transition-state theory on rev-vdW-DF2//r2SCAN+rVV10 predicts that dicarbonyl(cyclopentadienyl)(ethyl)ruthenium adsorbed on a full inhibitor layer of (dimethylamino)trimethylsilane (bound by SiMe3(NMe2) + H* → SiC3H9* + C2H7N; 2.8 per nm²), less one molecule per cell, on amorphous SiO2 surface with an OH density of 4.1 nm⁻² (simulation cell cross-section 1.45 nm²) (remark: not checked against measurements; one patch of a glass that a learned potential made; the slab has a lower form; with estimated vibrations) has an Arrhenius activation energy for molecular desorption (250 °C) of 0.56 eV, a log10 k_des (k_des in s⁻¹) for desorption of the intact molecule at 150 °C of 11.3 and a log10 k_des (k_des in s⁻¹) for desorption of the intact molecule at 250 °C of 12.6.
optB88-vdW on rev-vdW-DF2 geometries predicts that an ordered monolayer of the alkyne C6H10 (R-C≡CH → RCC* + ½ H2, R = butyl) on pristine Cu(100) (remark: this kind of calculation missed its lab check) has a surface density that minimises the energy per adsorbed molecule (3.94, 4.51 and 5.26 compared) of 3.94 molecules/nm².
one-shot HSE06 on r2SCAN+rVV10 orbitals and geometries predicts that a free-standing (100) film of 8 cation layers cut from tetragonal (P42/nmc) HfO2 (indexed on a 3.6 × 3.6 × 5.2 Å cell, in-plane lattice relaxed, with areas as cut, bare) (remark: not checked against measurements; the film left that phase as it relaxed, and what it became depends on the search; the k-mesh can miss a band edge) has a mean IE of the two faces of 7.62 eV, an average electron affinity (EA) of the top and bottom surfaces of 1.72 eV and a calculated VBM–CBM gap (counting any surface states) of 5.90 eV.
RPBE//rev-vdW-DF2 predicts that an adsorbed layer of ethylbenzene (PhEt) molecules on the (321) face of Mo (1.67 nm² cell, PhEt: ethylbenzene) (remark: not checked against measurements; a forced packing, past saturation) has an average binding energy per adsorbate at 3.0 per nm², with negative meaning bound of 0.33 eV.
r2SCAN predicts that Bi-substituted SiGe (F-43m, 3.7% Bi occupancy on the Ge site, 8.7×10²⁰ cm⁻³) (atomically ordered alloy, neutral dopants on a regular lattice, r2SCAN cell of the dopant-free crystal, SOC off) (remark: not checked against measurements) has an undoped-host L-valley offset EL − Ec of 0.421 eV and a Δ(EL − Ec) of the L conduction valley on doping of 0.011 eV.
LAK with a full core hole on r2SCAN geometries predicts that an O atom (neighbours Zn at 1.96 Å (which has 4 O), In at 2.08 Å (4 O), In at 2.13 Å (5 O), In at 2.46 Å (5 O); 2.51 Å from the defect) at an O vacancy (charge +2; the missing O was bonded to 1 In, 1 Ga and 1 Zn; nearest metals Ga at 2.0 Å, Zn at 2.1 Å, In at 2.3 Å, Ga at 2.6 Å and Ga at 3.3 Å) in reduced-density amorphous InGaZnO4 (ρ = 5.53 g cm⁻³) (convolved with a 1 eV broadening function, energies calibrated on the observed peak of ZnO) (remark: not checked against measurements; a learned potential made the glass; includes a lasting rearrangement of the glass) has an O K-edge XANES peak height (absolute cross section, peak 1 of 3) of 0.91 Mb, an oxygen K-edge photoabsorption cross section at peak 2 of 3 of 0.74 Mb and a peak absorption cross section σ_peak at the oxygen K edge (3rd peak out of 3) of 0.40 Mb.
rev-vdW-DF2 predicts that AlH2(N(CH3)2)* → AlH(N(CH3)2)* + H* on Al/Sc-terminated Al3Sc(111) has a breaking Al-H bond distance at the TS of 2.01 angstrom, a magnitude of the TS imaginary frequency with the slab atoms held fixed of 398 cm-1, a net QTAIM charge on the adsorbate in the transition state of -0.85 e and a zero-point energy contribution to the forward activation barrier of -0.10 eV.
CCSD(T)//ωB97X-D3(BJ) predicts that the dissociative attachment of a free electron to TeO2Br2 (gas phase, products TeOBr2⁻ and O) (remark: not checked against measurements) has a reaction threshold energy from thermochemistry at 0 K of -0.57 eV.
r2SCAN with semicore states gives an O atom (bonded to 1 In and 3 Zn at 1.91 to 2.22 Å) in amorphous indium zinc oxide with an atomic In:Zn ratio of 2:1 (defect-free quenched configuration #1) (remark: such values missed their lab check; a learned potential made the glass) a ¹⁷O NMR quadrupolar coupling parameter C_Q of 2.88 MHz.
r2SCAN+rVV10 predicts that a C atom (bonded to H, 2 C and Ru; one of 3 alike) of intact adsorbed (2,4-dimethylpentadienyl)(ethylcyclopentadienyl)ruthenium on pristine Ru(0001) (adsorbed at a surface density of 0.99 × 10¹⁴ per cm²) (remark: partly dissociated, with a bond stretched by over 18%) has a d_C-H of 1.09 angstrom, a shortest C-C bond distance of 1.42 angstrom, a d_max(C–C) of 1.43 angstrom, a d_C-Ru of 2.17 angstrom and a Δz above the uppermost heavy atom of the adsorbate-free surface of 3.6 angstrom.
rev-vdW-DF2//r2SCAN+rVV10 predicts that the etch step (*Ge)2(*GeCl)GeCl + H2O(g) → (*Ge)2(*GeCl)Ge(OH) + HCl(g) (H2O replacing Cl) on (100) germanium with a 2×1 dimer reconstruction and every dimer atom singly Cl-terminated (supercell cross-section 1.28 nm²) (remark: not checked against measurements) has an adsorption energy E_ads before reaction (negative = exothermic) of -0.54 eV, an energy of the separated products relative to the separated reactants of 0.57 eV, an E(adsorbed products) − E(separated reactants) of 0.28 eV and a desorption energy E_des of the volatile product of 0.28 eV.
r2SCAN gives Sn at the coincidence interface of Mo(110) with O-terminated α-quartz SiO2(0001) (most stable interstitial site, one solute atom per 1.19 nm², matched at 17:6 surface cells, rotated by 4.7°, SiO2 strained by -0.9% and -4.3%) (remark: not checked against measurements; an idealized interface, with no sites tried inside the SiO2; the partner has distorted) a ΔE_seg (bulk Mo substitutional reference, negative = exothermic segregation) of -0.70 eV.
HSE06 gives the nitrogen-on-oxygen substitutional defect in amorphous indium-gallium-zinc oxide (In:Ga:Zn molar ratio of 1:2:1) (on a fourfold-coordinated O site with Zn (1.93, 1.94, 2.01 Å) and Ga (2.02 Å) neighbors in the pristine host) (remark: a learned potential made the glass; not checked against measurements, and a related check on crystals missed; a single hole may be bound too weakly; one site in one model) an effective Hubbard correlation energy U of the defect of 0.11 eV.
scalar-relativistic PBE0 predicts that the Ba + W system (two neutral atoms in free space) (collision treated classically, repulsive wall only, lowest state found, as a function of relative translational energy) (remark: not checked against measurements) has a cross section for momentum transfer at an energy of 100 eV of 5.75 Å², a cross section for momentum transfer at an energy of 300 eV of 3.77 Å², a cross section for momentum transfer at an energy of 1000 eV of 2.17 Å² and a cross section for momentum transfer at an energy of 3000 eV of 1.22 Å².
ωB97M-V//ωB97X-D3(BJ) gives the gas-phase dissociative electron attachment e⁻ + GaMe2(OSiMe3) → GaMe2 + OSiMe3⁻ (remark: not checked against measurements) a reaction threshold energy from thermochemistry at 0 K of 1.94 eV.
r2SCAN-D4//PBE0-D3(BJ) predicts that the gas-phase reaction BCl2(NHtBu) → BCl2 + NHtBu (remark: not checked against measurements) has a bond dissociation enthalpy, ΔH_298 of 504.2 kJ mol⁻¹.
RPBE on rescaled r2SCAN geometries gives a free-standing 1.84 nm thick (111) film of cubic cobalt disilicide [Fm-3m] (18 atomic layers thick, terminated on each side by Si 0.77 Å above the next Co plane before relaxation, ordered top-side O adsorption at 8.2×10¹⁴ atoms/cm², [1-21] transport at 300 K) (remark: not checked against measurements) a G_ball/W (ΔEF = -0.2 eV) of 18.4 G₀/nm, a G_ball/W (ΔEF = -0.1 eV) of 17.5 G₀/nm, a G_ball/W (ΔEF = +0.1 eV) of 16.8 G₀/nm and a G_ball/W (ΔEF = +0.2 eV) of 15.5 G₀/nm.
optB88-vdW//rev-vdW-DF2 gives cyclo[C(CH3)(SiCl)CHCHCHCH] adsorbed on Sc/Si-terminated ScSi(010) (axes c < a < b) (remark: the same calculation in rev-vdW-DF2 missed its lab check; some starts fell apart, so it may be short-lived) an energy of formation from CH4(g), SiH4(g), HCl(g) and H2(g) of 5.11 eV.
HSE06 gives the Pt_i defect in anatase titanium dioxide [I4_1/amd] (remark: this charge state isn't settled) a nearest-neighbour Pt–O distance, charge state +5 of 1.88 angstrom, a nearest-neighbour Pt–O distance, charge state +4 of 1.96 angstrom and a nearest-neighbour Pt–O distance, charge state +2 of 2.01 angstrom.
r2SCAN with HSE06 band edges gives the Re_Zr defect in monoclinic zirconia (remark: such peaks were too low in GaN) a vertical emission energy for radiative hole capture by the 0 state of 1.79 eV.
B2GP-PLYP-D3(BJ)//ωB97X-D3(BJ) predicts that the gas-phase reaction e + CF2ClBr → CF2Br + Cl⁺ + 2e (remark: this method's mean absolute error is over its lab check's limit) has a reaction threshold energy from thermochemistry at 0 K of 16.20 eV.
rev-vdW-DF2 gives gaseous Zr2(thd)2(OiPr)6 (from the crystal with space group P-1, 1 formula unit per primitive cell, an ordered model of a disordered crystal) a total dipole moment μ_tot of 0.09 D, a lowest harmonic wavenumber of 7 cm-1, an average zirconium–oxygen bond length of 2.109 angstrom and a mean bridged Zr-Zr distance of 3.507 Å.
ωB97M-V/SMD//B3LYP-D4 gives the intermediate in the aqueous cleavage of the Si-N bond of Si(NH2)3-NH2 (a cluster model of silicon nitride) by H2F3⁻ (3 further explicit waters, etchant at 1 mol/L, associative path; at this point: adduct) a WBI of the Si–N bond to the leaving group of 0.41, an intrinsic atomic orbital partial charge on the central silicon atom of 1.77 e, a charge of the departing N atom in the intrinsic atomic orbital basis of -0.78 e and a Wiberg bond order of the new Si–F bond of 0.48.
HSE06 (partly with r2SCAN force constants) + T-matrix and Boltzmann transport predicts that interstitial Ni in alpha-Al2O3 [R-3c] (charge +2, 2 unpaired electrons, no free-carrier scattering, 1e20 defects/cm³, averaged over directions) (remark: the same calculation in r2SCAN missed its lab check on dopants that give free carriers; the defect's scattering is probably a little low; leaves out scattering by the defect's spin or reorientation) has a phonon thermal conductivity degradation (T = 300 K) of 22 % and an added lattice thermal resistivity Δ(1/κL) at 300 K of 7.5 m K/kW.